Crystal  Symmetry  Case  Method  Remark  ΔEf [eV]
BiAu2  Fd-3m  neutral Bi monovacancy, 24-atom simulation cell, Au-rich chemical potentials  r²SCAN  doubtful  0.75
YSc  P-6m2  neutral Y vacancy, under -2.4% of biaxial strain in the (0001) plane, 36-atom cell, Y-rich  PBEsol  -  1.71
Cd2AsP3  C2  neutral interstitial Cu, 24-atom cell, μi = μi(pure element)  MACE-MPA-0 (machine-learned potential)  -  0.78
SiGe  Imm2  neutral Si vacancy (site 3 of 5), 30-atom cell, Si-rich  PBE  doubtful: it includes the strain energy of another functional's geometry  2.39
NbTaLi2O6  R3  neutral Li self-interstitial, 40-atom cell, μi = μi(pure element)  PBE  -  -0.36
InY2N3  P-3m1  neutral Y-on-In antisite, 24-atom cell, μi = μi(pure element)  r²SCAN  -  -3.84
ZrHfC2  R-3m  neutral C monovacancy, 28-atom cell, μi = μi(pure element)  MACE-MPA-0 (machine-learned potential)  -  1.12
SnSi9  Cm  neutral Si vacancy (site 8 of 9), 30-atom cell, Sn-rich  PBEsol  doubtful: it includes the strain energy of another functional's geometry  3.63
SiO2  Pna21  neutral O vacancy (site 1 of 2), 24-atom cell, O-rich  MACE-MPA-0+D3(BJ) (machine-learned potential)  -  5.60
GaInN2  Cm  neutral N monovacancy (site 6 of 6), 36-atom cell, μi = μi(pure element)  PET-OMat-S+D3(BJ) (machine-learned potential)  -  1.66
niobium dioxide (NbO2)  I41/a  neutral interstitial H, 24-atom simulation cell, Nb-rich chemical potentials  LAK  doubtful: it includes the strain energy of another functional's geometry  1.43
Pt3Sc2Si2  Pbam  neutral Pt-on-Si antisite, 28-atom cell, μi = μi(pure element)  PET-OMat-S (machine-learned potential)  -  1.24
IrCu4Al5  P4/m  neutral Al vacancy (8-fold site), 30-atom cell, from the pure elements  vdW-DF-cx  doubtful: it includes the strain energy of another functional's geometry  0.71
TaTiSi4  Amm2  neutral Ti monovacancy, 30-atom cell, μi = μi(pure element)  PET-OMAD-S (machine-learned potential)  -  2.54
Ni3Cu3Al2  P-4m2  neutral Cu-on-Ni antisite (site 1 of 3), 32-atom cell, from the pure elements  r²SCAN  doubtful: it includes the strain energy of another functional's geometry  0.46
HfTiSe2Te2  P3m1  neutral Hf-on-Ti antisite, 24-atom cell, from the pure elements  rev-vdW-DF2  doubtful: it includes the strain energy of another functional's geometry  -0.52
alpha-silicon nitride  -  neutral N monovacancy (site 1 of 4), 28-atom simulation cell, N-rich chemical potentials  PBEsol+D3  -  6.04
NbTa2K3O9  P4/mmm  neutral K monovacancy (site 2 of 2), 30-atom cell, μi = μi(pure element)  MACE-MPA-0 (machine-learned potential)  -  3.57
Be4CuCd  F-43m  neutral Cu vacancy, 24-atom cell, from the pure elements  PBE+D3(BJ)  -  1.24
ZnCdS2  P3m1  neutral Cd monovacancy (site 4 of 4), 48-atom cell, μi = μi(pure element)  SCAN  doubtful: it includes the strain energy of another functional's geometry  4.35
silicon diselenide (SiSe2)  Ibam  neutral Se monovacancy, 48-atom simulation cell, Si-rich chemical potentials  PBE+D3(BJ)  -  1.53
zinc-blende GaP  F-43m  neutral O interstitial, 32-atom cell, Ga-rich  PBEsol  -  -1.19
Ge2SiN4  Cc  neutral Ge monovacancy (site 2 of 2), 28-atom cell, μi = μi(pure element)  PBE  -  7.62
HfZrO4  Pc  neutral Hf interstitial, 24-atom cell, from the pure elements  PBEsol  doubtful: it includes the strain energy of another functional's geometry  3.99
WMoSe4  P-6m2  neutral W-on-Se antisite (next to 3 Mo), 24-atom cell, from the pure elements  rev-vdW-DF2  -  5.71
lithium antimonide (Li3Sb)  Fm-3m  neutral interstitial H, 32-atom simulation cell, Sb-rich chemical potentials  PBEsol  -  1.11
SnHfS4  P-3m1  neutral S-on-Hf antisite, 24-atom cell, μi = μi(pure element)  PBEsol  doubtful: it includes the strain energy of another functional's geometry  6.34
YSi2TaO8  I-4m2  neutral Si monovacancy (site 1 of 2), 36-atom cell, μi = μi(pure element)  RPBE  doubtful: it includes the strain energy of another functional's geometry  10.37
CsAuBr3 perovskite  I4/mmm  neutral Cs vacancy, 30-atom cell, from the pure elements  revPBE+D3(BJ)  doubtful: it includes the strain energy of another functional's geometry  5.20
monoclinic Cr5Te8  C2/m  neutral Cr vacancy (site 2 of 3), 26-atom cell, Te-rich  MACE-MPA-0 (machine-learned potential)  -  0.63
Al2NiLi  Fm-3m  neutral Ni monovacancy, 32-atom cell, μi = μi(pure element)  AM05  doubtful: it includes the strain energy of another functional's geometry  2.71
Sb2OTe2  C2/m  neutral O monovacancy, 30-atom cell, μi = μi(pure element)  MACE-MPA-0+D3(BJ) (machine-learned potential)  -  3.02